DFT results

Within rev-vdW-DF2, O<sub>2</sub> adsorbed on a (0001) ruthenium surface already carrying 1.9 ethylcyclopentadienyl ligands per square nanometer (1.59 nm² surface supercell) (remark: an adsorbed state may be short-lived) is found to have a net Bader charge on the adsorbate of -1.00 e, a work function change on adsorption of 0.05 eV and a highest harmonic wavenumber of the adsorbate of 559 cm-1.
Within optB88-vdW//rev-vdW-DF2, Al(CH<sub>3</sub>)Cl* dissociation into AlCl* and CH<sub>3</sub>* on Mo(321) (remark: the same calculation in rev-vdW-DF2 missed its lab check) is found to have an activation barrier from the adsorbed reactant of 0.22 eV.
A surface Hf atom (bonded to 6 O; 1.1 Å below the surface's top heavy atom; one of 4 alike) of clean m-HfO<sub>2</sub>(001) was studied in HSE06 ΔSCF on r2SCAN+rVV10 geometries (remark: its lab check passed, but had no case like this; the surface is metastable, as it has a lower form; its calibration, in a metal, may not carry over; less sure for a transition metal in a compound), where its core-level Hf 4f7/2 binding energy (from the vacuum level, calibrated to one measured line) equals 21.96 eV.
An In atom (bonded to 5 O; 3.54 Å from the defect) at an O vacancy holding two H (charge +2; as one H on metal and a hydroxyl; the missing O was bonded to 3 In; nearest metals In at 1.8 Å, In at 2.5 Å, In at 2.7 Å, Zn at 3.3 Å and In at 3.5 Å) in a-InGaZnO (In:Ga:Zn = 3:1:1) was studied in r²SCAN (remark: not checked against measurements; a learned potential made the glass; without the cell's charged background, about 0.2 eV higher per unit of positive charge; with the core hole its sign may differ), where its initial-state In 1s binding-energy shift (relative to its element's mean in the defect-free film) equals 0.00 eV and its initial-state In 1s binding-energy shift (relative to the same atom without the defect) equals -0.17 eV.
Within harmonic transition-state theory on rev-vdW-DF2, the dissociation step Mo(NH<sub>3</sub>)F<sub>2</sub>(ad) → MoF<sub>2</sub>(ad) + NH<sub>3</sub>(ad) on β-Mo<sub>2</sub>N(001) with mixed Mo/N termination (remark: this method missed its lab check on barriers) is found to have a log10 of the forward rate constant in s⁻¹ (200 °C) of 5.6, a log10 of the forward rate constant in s⁻¹ (300 °C) of 6.8 and a log10 of the forward rate constant in s⁻¹ (400 °C) of 7.7.
The reaction O-H* + Zr(NMe2)4 → O-Zr(NMe2)3* + HNMe2 (Zr(NMe2)4 = tetrakis(dimethylamido)zirconium) at a full inhibitor layer of (dimethylamino)trimethylsilane (bound by SiMe3(NMe2) + H* → SiC3H9* + C2H7N; 3.0 per nm²) on hydroxylated monoclinic ZrO2(-111), with 4.5 bridging OH per nm² (1.33 nm² cell, gas at 10 Pa) was studied in transition-state theory on optB88-vdW//r2SCAN+rVV10 (remark: not checked against measurements; a higher saddle may lie on the way; no saddle was found; the products lie above the transition state; with estimated vibrations), where its log10 of the net rate per site in s⁻¹, ignoring competing reactions (150 °C) equals -41.2, its log10 of the net rate per site in s⁻¹, ignoring competing reactions (250 °C) equals -34.7 and its log10 of the net rate per site in s⁻¹, ignoring competing reactions (350 °C) equals -30.3.
an isolated Al⁰–Nb⁰ atom pair (spin treatment: unrestricted, state: lowest found) was studied in scalar-relativistic r2SCAN, where its net number of unpaired spins (1.8 Å apart) equals 2, its net number of unpaired spins (2 Å apart) equals 6, its net number of unpaired spins (2.2 Å apart) equals 6 and its net number of unpaired spins (2.4 Å apart) equals 6.
Rh on Al's site in alpha-Al2O3 (space group R-3c) (in its lowest form at each charge) was studied in HSE06 (remark: the supercell may bias an open shell's anisotropy; not checked against measurements), where its slope of the formation energy with tensile biaxial strain in the (001) plane (charge -1, Fermi level at the valence band top) equals -319 meV/%, its slope of the formation energy with tensile strain under uniaxial stress along [100] (charge -1, Fermi level at the valence band top, minimum over orientations) equals -139 meV/% and its slope of the formation energy with tensile strain under uniaxial stress along [100] (charge -1, Fermi level at the valence band top, maximum over orientations) equals -83 meV/%.
Interstitial nitrogen in ordered Hf<sub>0.5</sub>Zr<sub>0.5</sub>O<sub>2</sub> (space group Pc) (polar orthorhombic phase, Hf and Zr in alternate (001) planes, charge +2, spin 1/2, about C1 symmetry, nucleus: Zr with 6 O at 2.06 to 2.25 Å and 1 N at 2.16 Å, 2.16 Å from the atom with the most spin) was studied in HSE06 (remark: the isotropic part is numerically unsure by about 3 MHz; the isotropic part lacks core polarization), where its principal ⁹¹Zr hyperfine value (smallest in size) equals 4.59 MHz, its principal ⁹¹Zr hyperfine value (middle in size) equals 5.98 MHz and its principal ⁹¹Zr hyperfine value (largest in size) equals 6.41 MHz.
a lone Ru adatom on two epitaxial Mo monolayers strained to the in-plane lattice of the underlying W(110) was studied in transition-state theory on RPBE with r2SCAN+rVV10's prefactor (remark: not checked against measurements; the added element's arrangement is assumed), where its rate per path of hopping in the easiest direction (25 °C) equals 3.4 s⁻¹, its rate per path of hopping in the easiest direction (100 °C) equals 790 s⁻¹, its rate per path of hopping in the easiest direction (250 °C) equals 390000 s⁻¹ and its rate per path of hopping in the easiest direction (400 °C) equals 1.2e+07 s⁻¹.
the gas-phase reaction BMe2Ph → BMe2 + Ph was studied in a collision-limit estimate on CCSD(T)//PBE0-D3(BJ) (remark: not checked against measurements), where its log10 of an upper bound on the high-pressure rate constant in s⁻¹ (200 °C) equals -33.9, its log10 of an upper bound on the high-pressure rate constant in s⁻¹ (300 °C) equals -24.5 and its log10 of an upper bound on the high-pressure rate constant in s⁻¹ (400 °C) equals -17.9.
Within r²SCAN, a Zn atom (bonded to 4 O; to 5 O without the defect; 3.85 Å from the defect) at an O vacancy (charge 0; the missing O was bonded to 2 Ga and 1 Zn; nearest metals Ga at 1.6 Å, Ga at 1.6 Å, Zn at 2.9 Å, Zn at 3.4 Å and Zn at 3.4 Å) in gallium zinc oxide (amorphous, 1 Ga per 2 Zn) (remark: not checked against measurements; a learned potential made the glass; includes a lasting rearrangement of the glass; with the core hole its sign may differ) is found to have an initial-state Zn 1s binding-energy shift (relative to its element's mean in the defect-free film) of 0.44 eV and an initial-state Zn 1s binding-energy shift (relative to the same atom without the defect) of 0.12 eV.